We ran DFT-PBEsol on GaIr2Ta (I4/mmm) and found that its ρ × λ (directional average) is 26.80 10⁻¹⁶ Ω m², its basal-plane ρλ is 45.71 10⁻¹⁶ Ω m², its (ρλ)_c is 14.66 10⁻¹⁶ Ω m², its Poisson's ratio (Hill) is 0.356, its polycrystalline longitudinal elastic wave velocity v_l is 4.726 km s⁻¹ and its aggregate shear-wave velocity V_S is 2.232 km s⁻¹.
When SnZn2Ti (P4/mmm) is calculated with DFT-PBEsol, the ρ × λ (directional average) is 15.47 10⁻¹⁶ Ω m², the basal-plane ρλ is 15.32 10⁻¹⁶ Ω m², the (ρλ)_c is 15.79 10⁻¹⁶ Ω m², the Poisson's ratio (Hill) is 0.252, the polycrystalline longitudinal elastic wave velocity v_l is 5.029 km s⁻¹ and the aggregate shear-wave velocity V_S is 2.895 km s⁻¹.
When AgPdY2 (P4/mmm) is calculated with DFT-PBEsol, the ρ × λ (directional average) is 9.354 10⁻¹⁶ Ω m², the basal-plane ρλ is 9.066 10⁻¹⁶ Ω m², the (ρλ)_c is 9.987 10⁻¹⁶ Ω m², the Poisson's ratio (Hill) is 0.349, the polycrystalline longitudinal elastic wave velocity v_l is 4.091 km s⁻¹ and the aggregate shear-wave velocity V_S is 1.968 km s⁻¹.
We ran DFT-PBEsol on Ag2AuSc (I4/mmm) and found that its ρ × λ (directional average) is 15.35 10⁻¹⁶ Ω m², its basal-plane ρλ is 12.10 10⁻¹⁶ Ω m², its (ρλ)_c is 33.11 10⁻¹⁶ Ω m², its Poisson's ratio (Hill) is 0.335, its polycrystalline longitudinal elastic wave velocity v_l is 4.099 km s⁻¹ and its aggregate shear-wave velocity V_S is 2.040 km s⁻¹.